Simulation summary

Formula, Symmetry, Case, Functional, Result
In6Mn3Zr, Pm, -, HSE06, electronic density of states near the Fermi level (within about 0.4 eV) 0.387 states/eV per atom; DOS spin polarization near EF -13.16 %; maximum local spin moment 4.502 μ_B; mixing energy relative to Mn2In3 and Zr2In3 in the P4/m structure 5.932 meV/atom
BaAu11Zn, P-1, -, r2SCAN, electronic density of states near the Fermi level (within about 0.4 eV) 0.268 states/eV per atom
Mo2NbTi, Fm-3m, "neutral V_Nb, 32-atom simulation cell", PBEsol, electronic density of states near the Fermi level (within about 0.4 eV) 1.049 states/eV per atom
CuRhZn6, Pmm2, "neutral V_Rh, 32-atom simulation cell", HSE06, electronic density of states near the Fermi level (within about 0.4 eV) 0.246 states/eV per atom
AlCoTi, P6_3/mmc, -, HSE06, electronic density of states near the Fermi level (within about 0.4 eV) 0.193 states/eV per atom
Mo5TaTiW, P4_2/mmc, -, rev-vdW-DF2, electronic density of states near the Fermi level (within about 0.4 eV) 0.659 states/eV per atom
Rh3NiB2, C2/m, -, r2SCAN-L, electronic density of states near the Fermi level (within about 0.4 eV) 0.614 states/eV per atom
Au2RhSc3, P4/mmm, -, r2SCAN, electronic density of states near the Fermi level (within about 0.4 eV) 0.628 states/eV per atom
Ni2P3Ti4, Amm2, "neutral V_Ti (site 2 of 3), 36-atom simulation cell", LDA, electronic density of states near the Fermi level (within about 0.4 eV) 0.677 states/eV per atom
PdGeTe, P213, "neutral Pd-on-Te antisite, 24-atom cell", LDA, electronic density of states near the Fermi level (within about 0.4 eV) 0.414 states/eV per atom
AuSr2Zn3, Fmmm, "Cd_Zn (site 2 of 2), 1/18 substitution", HSE06, electronic density of states near the Fermi level (within about 0.4 eV) 0.531 states/eV per atom
N3Nb2Ta, Imm2, "C_N (site 4 of 4), 1/12 substitution", SG4, electronic density of states near the Fermi level (within about 0.4 eV) 0.252 states/eV per atom
Cu3Sr5, Fmmm, -, r2SCAN+SOC, electronic density of states near the Fermi level (within about 0.4 eV) 0.667 states/eV per atom
Ag2Al4Cu3Ti, Cm, "Li_Ag (13-fold site), 1/6 substitution", r2SCAN+SOC, electronic density of states near the Fermi level (within about 0.4 eV) 0.466 states/eV per atom
Mo10Nb3Ta2Ti, Amm2, -, r2SCAN, electronic density of states near the Fermi level (within about 0.4 eV) 0.645 states/eV per atom; mixing energy relative to TaNb2Mo5 and TaTi2Mo5 in the I4/mmm structure -6.284 meV/atom
OPb2SnSr, P4/mmm, -, r2SCAN+rVV10, electronic density of states near the Fermi level (within about 0.4 eV) 0.236 states/eV per atom